Formula & Space group & Functional & Remark & Result \\
\hline
C16H12N8Te2 & P-1 & r2SCAN+D3(BJ)-ATM & doubtful & directionally averaged hole effective mass (harmonic mean) 4.093 mₑ \\
MgCdSn2O4 & Pmm2 & r2SCAN+D3(BJ) & - & directionally averaged hole effective mass (harmonic mean) 0.769 mₑ; median of the optical transition energies 3.111 eV \\